First-principles data

GaN, B_Ga-Fe_Ga complex, μ_tot(q = +1) = 4 μB, μ_tot(q = 0) = 5 μB / HSE06 + one-dimensional multiphonon theory (remark: may be a broken-symmetry spin state; from an extrapolated curve; such values missed their lab check badly, and real capture can be far faster) / direct multiphonon-emission cross section for valence-band hole capture at room temperature, q = 0 1.8e-17 cm² / direct multiphonon-emission cross section for valence-band hole capture at 150 K, q = 0 9.4e-21 cm² / direct multiphonon-emission cross section for valence-band hole capture at 450 K, q = 0 2.5e-16 cm² / C_p (300 K, direct multiphonon capture, defect charge q = 0 before capture) 1.8e-10 cm³/s / activation energy of the hole capture cross section near 300 K for charge state 0 0.20 eV
antiferrodistortive SrTiO₃, Re_Ti center, μ_tot(q = +3) = 0 μB, μ_tot(q = +2) = 1 μB / DD-r2SCAN + one-dimensional multiphonon theory with HSE06 coupling (remark: the carrier changes its orbital on the way; depends on the cell's size; may include a distortion of the host itself; depends on where the coupling is taken; such values missed their lab check badly, and real capture can be far faster) / direct multiphonon-emission cross section for valence-band hole capture at room temperature, q = +2 1.1e-20 cm²
sinoite (Si₂N₂O), F_O center, total spin moment of 1 μB in the 0 charge state and 0 μB in the -1 charge state, with a metastable structure in the -1 charge state / r2SCAN + one-dimensional multiphonon theory with HSE06 coupling (remark: one charge is never the lowest (negative U); other routes probably dominate; such values missed their lab check badly, and real capture can be far faster) / direct multiphonon-emission cross section for valence-band hole capture at room temperature, q = -1 4.9e-23 cm²
monoclinic HfO₂ in P2₁/c, monoclinic, Ca_Hf-Fᵢ complex, total spin moment of 1 μB in the -2 charge state and 0 μB in the -3 charge state, with a metastable structure in the -2 charge state / r2SCAN + one-dimensional multiphonon theory with HSE06 coupling (remark: one charge is never the lowest (negative U); the host also self-traps holes; from an extrapolated curve; near or past the s-wave limit, so it only shows fast capture; such values missed their lab check badly, and real capture can be far faster) / direct multiphonon-emission cross section for valence-band hole capture at room temperature, q = -3 3.4e-13 cm²